Simulation summary

Compound & System & Theory & Remark & Result \\
\hline
the reaction Rh(MeCp)(chd)* → Rh(MeCp)* + chd* on Rh(211) precovered with 7.9 O per nm² & 1.78 nm² cell, chd: 1,3-cyclohexadiene & RPBE//rev-vdW-DF2 & the barrier may be too high, as the path starts above the reactants' lowest state; the surface itself rearranges; the layer rearranges into a higher form than its reference, and a lower one may exist; it binds differently on the clean surface; the clean surface's value is doubtful & change in transition-state energy from the clean surface, with both energies relative to the gas 3.28 eV \\
C interstitial near the Al$_2$O$_3$/4H-SiC(0001) interface & depth 5.4 Å into 4H-SiC measured from interface 2, the (000$\bar{1}$) C face of 4H-SiC facing Al$_2$O$_3$, 1 C and 2 Si bonding partners at charge +2, 4 Si at charge -2 & HISS & one site in one model; the defect moves or rebonds away from this site; its depth differs with its charge; the same calculation in HSE06 missed its lab check & E$_t$ − E$_v$ (-1/-2), 4H-SiC 3.04 eV \\
hexagonal gallium mononitride & Zn replacing Ga next to Ca replacing Ga, charge -1, spin 1/2, about Cs symmetry, nucleus: Zn with 4 N at 2.00 to 2.03 Å, part of the defect, 2.03 Å from the atom with the most spin & r2SCAN on HSE06 geometries & the isotropic part lacks core polarization & isotropic part of the zinc-67 hyperfine coupling -25.3 MHz; Zn-67 anisotropic HFCC A$_{dip}$ (A∥ = A$_{iso}$ + 2A_dip) 3.43 MHz \\
a-InGaZnO (In:Ga:Zn = 10:1:1) & O atom (bonded to 3 In at 2.02 to 2.05 Å), no defects, quench #7 & LAK on r2SCAN geometries & such values missed their lab check; a learned potential made the glass & electric quadrupole coupling constant C_Q of the O-17 nucleus 3.21 MHz \\